Computed values

HSE06 run on C on Si's site near the interface of nitrided SiO2 on the polar faces of 4H-SiC, 0.7 Å into the 4H-SiC from interface 1, the Si face, (0001), of 4H-SiC against nitrided SiO2, at a site bonded to 3 C + 1 N (remark: one site in one model; one charge is only metastable; this method missed its lab check) finished: transition level above valence band of 4H-SiC (+2/+1) = -0.45 eV, transition level below conduction band of 4H-SiC (+2/+1) = 3.59 eV, transition level above valence band of amorphous SiO2 (+2/+1) = 2.10 eV, transition level below conduction band of amorphous SiO2 (+2/+1) = 5.37 eV